{"formula": "Ba2ZnMoO6", "sg": "Fm-3m", "case": "at 4 GPa", "xc": "DFT (PBE)", "volume [Å³/atom]": 13.4}
{"formula": "cubic Laves phase CaAl2", "case": "external pressure of 2 GPa", "xc": "DFT (PBEsol)", "lattice constant a [Å]": 7.861, "density [g/cm³]": 2.572, "mean distance to the nearest neighbour [Å]": 2.939, "shortest distance from Ca to its first shell of neighbours [Å]": 3.259, "longest distance from Ca to its first shell of neighbours [Å]": 3.404, "change in volume [%]": -3.089, "measured": "CaAl2 (C15 Laves, Fd-3m) at ambient pressure: a = 8.02 Å; CaAl2 (Fd-3m) at ambient pressure: density 2.405 g/cm³ (X-ray density)"}
{"formula": "MgZn3Se4", "sg": "R-3m", "xc": "SevenNet-l3i5 (machine-learned potential)", "remark": "without LO-TO splitting", "top optical phonon [cm-1]": 241}
{"formula": "In2ClI", "sg": "Amm2", "case": "(001) biaxial strain, ε = +3.6%", "xc": "GLLB-SC", "calculated band gap [eV]": 2.29}
{"formula": "GeSi3O8", "sg": "C2", "case": "(001) biaxial strain, ε = -1.6%", "xc": "revPBE", "calculated smallest direct gap [eV]": 5.054}
{"formula": "PbGe3S4", "sg": "Pm", "xc": "optB88-vdW", "volume [Å³/atom]": 23.9}
{"formula": "germanium selenide (GeSe)", "case": "2D slab, +1.6% equibiaxial in-plane strain", "xc": "PW91", "energy relative to the unstrained cell [meV/atom]": 2.945, "mean in-plane stress, positive in tension [N/m]": 0.768}
{"formula": "NiCu2", "sg": "Fm-3m", "xc": "DFT (PBEsol)", "remark": "without LO-TO splitting", "top optical phonon [cm-1]": 270}
{"formula": "TiNbCrN3", "sg": "P3m1", "xc": "SevenNet-0 (machine-learned potential)", "bulk modulus [GPa]": 165}
{"formula": "In2GaAlS6", "sg": "R3", "xc": "DFT (PBEsol)", "hole mass (harmonic mean over directions) [m_e]": 0.655}
{"formula": "CdSiN2", "sg": "R3m", "xc": "PBE+D3(BJ)", "bulk modulus [GPa]": 146}
{"formula": "MnCo3", "sg": "C2/m", "xc": "DFT (PBE)", "calculated band gap [eV]": 0.00}